DFT results

Crystal  Case  Theory  Zn(central)–O(leaving) bond length [Å]  Imaginary frequency magnitude [cm^-1]  Length of the forming Zn–O bond [Å]  Angle between the incoming and leaving groups at the reaction center [deg]
first transition state in the aqueous cleavage of the Zn-O bond of Zn(OH)(H2O)2-OIn(OH)2(H2O) (a cluster model of an oxide of In, Ga, Zn or Sn, such as IGZO or ITO) by H2O2 (keeping its O-O bond)  3 further explicit waters, etchant at 1 mol/L, a path on which the metal first binds the new group; at this point: Zn-O forms  B3LYP-D4/C-PCM  2.067  54  2.560  76